Computed values

Within r²SCAN, La2ZnTiO6 (lanthanum zinc titanate) in I4/m is found to have a theoretical density of 6.62 g/cm3, a signed distance to the hull of all other phases (positive above) of 19 meV atom⁻¹ and a cohesive energy per atom of 6.36 eV atom⁻¹.